Calculated properties

Calculations on Fe6 Ga6 Zr1 (Immm, No. 71) with GGA-PBEsol yield an average current spin polarisation with electron–phonon scattering alone of 25 %, a largest phonon-limited transport spin polarisation along any direction of 52 %, a magnitude of the mean phonon-limited current spin polarization of 25 % and an electrical resistivity due to phonon scattering at 300 K along the least resistive direction of 20.83 micro-ohm cm. Calculations on wurtzite-stannite Cu2ZnSnS4 (temperature: 300) with Boltzmann equation in PET-MAD, on a structure that the potential relaxed and DFT didn't yield an average κL at 300 K (MLIP, BTE) of 7.34 W/m·K, a highest principal lattice thermal conductivity at 300 K from the Peierls–Boltzmann equation with a machine-learned force field of 7.38 W/m·K, a lowest directional lattice thermal conductivity at 300 K from the Boltzmann transport equation with a machine-learning interatomic potential of 7.31 W/m·K, a ratio of maximum to minimum directional lattice thermal conductivity at 300 K from the Boltzmann transport equation with a machine learning interatomic potential of 1.01, an average lattice thermal conductivity without isotope scattering at 300 K from the Boltzmann transport equation with a machine-learned interatomic potential of 7.43 W/m·K and an average phonon linewidth as a percentage of frequency at 300 K from a BTE calculation with a machine learning potential (MLP) of 2.40 %. When Cu2ZnSnS4 (I-4) is measured, the thermal conductivity is 4.72 W/(m K) (300 K). With DD-RSH-CAM with spin-orbit coupling, we obtain for zinc-blende ZnSe a calculated bandgap difference (lowest direct − fundamental, DD-RSH-CAM) of 0.00 eV. Calculations on Rh1 Si2 (Fm-3m, No. 225) with isotropic Eliashberg theory in r2SCAN yield a Tc (isotropic Migdal–Eliashberg) of 6.8 K. With Boltzmann equation in r2SCAN+U, we obtain for Cr1 O7 P2 (P21, No. 4) an off-diagonal share of the phonon thermal conductivity at 300 K in an r2SCAN+U BTE calculation of 8.34 % and a mode-averaged phonon linewidth normalized by frequency at 300 K in r2SCAN with a Hubbard U correction of 1.6 %. With r²SCAN, we obtain for Ca4Ru6O19 (I23) a net magnetization of 0.00 μ_B/atom. With r2SCAN+rVV10, we obtain for KIn2Sb2 (C2/m) a calculated band gap of 0.00 eV. Calculations on Cu2BeSnTe4 (I-4) with r2SCAN+rVV10 yield a calculated band gap of 0.26 eV. Calculations on Co1 In8 Tm2 (P4/mmm, No. 123) with GGA-PBEsol (remark: 4f moments left out) yield a net magnetization of 0.00 μ_B/atom. With r2SCANh, we obtain for Li2 O4 Te1 (P4122, No. 91) a high-frequency dielectric constant of 3.04, a frequency of the lowest Γ-point optical mode of 98 cm^-1 and a highest Γ-point phonon frequency including LO–TO splitting of 840 cm^-1. With Boltzmann equation in r2SCAN, we obtain for Li3LuO3 (R-3) (temperature: 600) an average phonon broadening relative to mode frequency at 600 K from the BTE with the r2SCAN functional of 8.63 %. Calculations on Mg3 O8 V2 (Cmce, No. 64) (temperature: 300, mass of: Mg, mass: 137.0) with Boltzmann equation in r2SCAN+U+rVV10, with Mg's mass set to 137 yield an off-diagonal fraction of the phonon thermal conductivity at 300 K in an r2SCAN+U BTE calculation with the mass of one atomic species changed of 4.52 %, a ratio of four-phonon to total scattering for heat-transporting modes at T = 300 K in an r2SCAN+U BTE calculation with the mass of one atomic species altered of 4.2 %, a phonon MFP at 50% κL accumulation at 300 K from the r2SCAN+U BTE with the atomic mass of one element modified of 93.9 nm, an a-axis lattice thermal conductivity at 300 K (BTE, r2SCAN+U, atomic mass of one element modified) of 6.82 W/m·K, a b-axis lattice thermal conductivity κl at T = 300 K from Boltzmann transport theory in r2SCAN+U, with one element assigned a different mass of 6.02 W/m·K and a κL along c at 300 K (r2SCAN+U BTE, modified mass for one element) of 7.10 W/m·K.